Computed values

Calculations on ZnIBr in I212121 with r2SCAN+rVV10 yield a total magnetic moment per atom of 0.00 Bohr magnetons per atom. Calculations on MgTi2RuH4 in P4/mmm, tetragonal with PBEsol yield a total magnetic moment per atom of 0.00 Bohr magnetons per atom. Calculations on Tl2Cu2ZrSe4 in C2/m, monoclinic with r²SCAN yield a total magnetic moment per atom of 0.00 Bohr magnetons per atom. With PBE, we obtain for CsRu4P2 in Cmmm a total magnetic moment per atom of 0.00 Bohr magnetons per atom. Calculations on AsPO4 in P2_1, monoclinic with r²SCAN yield a total magnetic moment per atom of 0.00 Bohr magnetons per atom. With r²SCAN, we obtain for YZrS in P4/nmm, tetragonal a total magnetic moment per atom of 0.15 Bohr magnetons per atom. With HSE06+D3, we obtain for β-HfNI a total magnetic moment per atom of 0.00 Bohr magnetons per atom. Calculations on Li2ZnSiO4 in I-42m, tetragonal with r²SCAN yield a total magnetic moment per atom of 0.00 Bohr magnetons per atom. Calculations on Mg3Tl in Fm-3m with PBEsol yield a total magnetic moment per atom of 0.00 Bohr magnetons per atom. With r2SCAN+rVV10, we obtain for Zn2NCl in Ima2, orthorhombic a total magnetic moment per atom of 0.00 Bohr magnetons per atom. Calculations on Cs5LaTe8 in I-4, tetragonal with r2SCAN+rVV10 yield a total magnetic moment per atom of 0.00 Bohr magnetons per atom. Calculations on Cs3BaF5 in Amm2, orthorhombic with r²SCAN yield a total magnetic moment per atom of 0.00 Bohr magnetons per atom.